First-principles data

According to GGA-PBEsol, CMo2NTa2(11-20) in P-3m1 (film thickness 9.3 Å) has a specific surface energy of 3.1 J/m^2.
At the r2SCAN+D3(BJ) level, Ga2Te5 in Cmc21 shows a mh* (harmonic average over directions) of 0.500 m_e.
At the r²SCAN level, BiSO3F in P21/m shows a calculated lowest direct bandgap of 3.844 eV.
At the vdW-DF3-opt2 level, Ge4HfSc in Amm2 shows an electronic DOS in a window of about ±0.2 eV centered on the Fermi energy of 0.298 states/eV per atom.
According to SevenNet-l3i5 (machine-learned potential), CuNi2W in P4/mmm (remark: without LO-TO splitting) has a highest-frequency Γ mode without LO–TO splitting of 268 1/cm.
According to HSE, Si-site Pb (PbSi) in K2NiF4-type Ca2O4Si in I4/mmm (1 in every 5 substituted) has a substitution energy of 8.7 eV.
At the EAM (force field) level, ZrTaCo2Ni2 in Imm2 shows a V/N of 13 Å3/atom.
According to HSE, Au8V in I4/mmm (remark: not the ground state) has a magnetization M of 0.3 Bohr magnetons per atom.
At the HSE level, a (11-20) slab of CMn2Zn (~8 Å thick, indexed on the ordered crystal's axes) shows an electronic DOS in a window of about ±0.2 eV centered on the Fermi energy of 0.229 states/eV per atom, a near-EF spin polarization of 9.40 % and a largest on-site spin moment of 3.267 μ_B.
At the GGA-PBEsol level, Co2GeNSr(100) in Cmcm (film thickness 3.9 Å) shows an electronic DOS in a window of about ±0.2 eV centered on the Fermi energy of 0.931 states/eV per atom.
According to r²SCAN, the (110) surface of Pd2B in Pnnm (6.9 Å film) has a specific surface energy of 1.5 J/m^2.
At the GGA-PBEsol level, Co4Fe4Ga4NbTa3 in P-43m shows a magnetization M of 0.3 Bohr magnetons per atom.